compound & system & theory & remark & result \\
\hline
SiMe2Cl2 adsorbed on hydroxylated monoclinic HfO2(-111), with 2.3 terminal OH and 2.3 bridging OH per nm² & molecularly adsorbed at 0.76 per nm² & HSE06-D3//r2SCAN+rVV10 & not checked against measurements; partly dissociated, with a bond stretched by over 18%; at best metastable, as a reacted form is lower in r2SCAN+rVV10 & adsorption energy (negative if bound) -1.35 eV \\
aniline adsorbed on a free monolayer of h-BN & coverage 0.74 per nm², intact & RPBE-D3//r2SCAN+rVV10 & not checked against measurements & adsorption energy (negative if bound) -0.51 eV \\
C2H6* on Si-terminated C54-TiSi2(111) & - & r2SCAN+rVV10//rev-vdW-DF2 & the same calculation in rev-vdW-DF2 missed its lab check & adsorption energy E_ads (negative = bound) -0.22 eV; formation energy (reference species: CH4(g), H2(g)) 0.58 eV \\
Hf(OiPr)4 adsorbed on TiN(111), with a full layer of O in the places of the next N, and H on one O in three & molecularly adsorbed at 0.62 per nm² & vdW-DF2 & not checked against measurements; an idealized termination; counts from the monomer, though the vapour can be largely dimers & adsorption energy (negative if bound) -2.08 eV \\
NH3 on the pristine bixbyite Y2O3 (111) surface & molecularly adsorbed at 0.52 per nm² & r2SCAN+rVV10 & - & adsorption energy (negative if bound) -0.99 eV \\
AlH2Cl adsorbed on the Al/Ir-terminated IrAl(110) surface & - & RPBE//rev-vdW-DF2 & the same calculation in rev-vdW-DF2 missed its lab check; a bond is so stretched that an adsorbate may be little more than its pieces & adsorption energy E_ads (negative = bound) -3.09 eV; ΔEf (vs. Al(s), HCl(g), H2(g)) -3.30 eV \\
SiO adsorbed on Mo(321) & - & optB88-vdW//rev-vdW-DF2 & the same calculation in rev-vdW-DF2 missed its lab check & adsorption energy E_ads (negative = bound) -4.32 eV; formation energy relative to H2O(g), SiH4(g) and H2(g) -3.09 eV \\
BMe3 adsorbed on α-cristobalite SiO2(101) with 2.4 OSiMe3 and 2.4 OH per nm² & molecularly adsorbed at 0.61 per nm² & r2SCAN+rVV10 & not checked against measurements; one of several forms of this termination & adsorption energy (negative if bound) -0.43 eV \\
Ru(10-11) with adsorbed CHCCHCO & - & r2SCAN+rVV10//rev-vdW-DF2 & the same calculation in rev-vdW-DF2 missed its lab check & adsorption energy E_ads (negative = bound) -5.79 eV; formation energy relative to CH4(g), H2O(g) and H2(g) 3.70 eV \\
cyclo[C(CH3)(SiCl3)CHCHCHCH] adsorbate on the Si-terminated PtSi(011) facet (axes b < a < c) & - & optB88-vdW//rev-vdW-DF2 & the same calculation in rev-vdW-DF2 missed its lab check & adsorption energy E_ads (negative = bound) -1.82 eV; reaction energy of formation from gaseous CH4, SiH4, HCl and H2 2.08 eV \\
Si(OEt)4 adsorbed on bare Ge(100), with buckled dimers (p(2×2)) & coverage 0.78 per nm², intact & ωB97M-V//r2SCAN+rVV10 & the same calculation in r2SCAN+rVV10 missed its lab check & adsorption energy (negative if bound) -1.56 eV \\
N2H4 adsorbed on OH-terminated amorphous InGaZnO4 (6.9 OH nm⁻²) & molecularly adsorbed at 0.86 per nm² & rev-vdW-DF2//r2SCAN+rVV10 & not checked against measurements; one small patch, and a learned potential made the glass; the surface is metastable, as it has a lower form & adsorption energy (negative if bound) -1.19 eV \\
MoF6 adsorbed on fluorinated rutile TiO2(110), with 5.2 terminal F and 5.2 bridging F per nm² & coverage 0.87 per nm², intact & HSE06-D3//r2SCAN+rVV10 & not checked against measurements; depends on the slab's thickness; the surface is metastable, as it has a lower form & adsorption energy (negative if bound) -0.40 eV \\
tricarbonyl(1,3-cyclohexadiene)ruthenium adsorbed on β-Si3N4(0001) with 6.0 NH2 and 6.0 NH per nm² & molecularly adsorbed at 0.67 per nm² & ωB97M-V//r2SCAN+rVV10 & not checked against measurements & adsorption energy (negative if bound) -0.67 eV \\
InCp adsorbed on fluorinated bixbyite In2O3(111), with 10.1 F per nm² & coverage 0.56 per nm², intact & HSE06-D3//r2SCAN+rVV10 & not checked against measurements; one of several forms of this termination; a bond of the surface opens & adsorption energy (negative if bound) -1.62 eV \\
Co(CO)4 adsorbed on Co/Si-terminated CoSi(100) precovered with 20.5 Co per nm² & 1.17 nm² cell & RPBE//rev-vdW-DF2 & the same calculation in rev-vdW-DF2 missed its lab check on clean surfaces; an adsorbed state may be short-lived; it may split as it lands & adsorption energy E_ads (negative = bound) -2.23 eV \\